Simulation summary

W (Im-3m) (in compression along [110], other stresses relaxed) was studied in DFT-r2SCAN (remark: not checked against measurements), where its ideal compressive strength (first peak of the true stress) equals 39.5 GPa, its engineering compressive strain at the peak stress equals 11.2 % and its ratio of the ideal strength to the Young's modulus equals 0.095. the surface reaction AlF2_ads → AlF_ads + F_ads on RhAl(110), Al/Rh termination was studied in RPBE//rev-vdW-DF2 (remark: this method puts whole depositions too far uphill), where its reaction energy (each species adsorbed separately) equals 0.60 eV.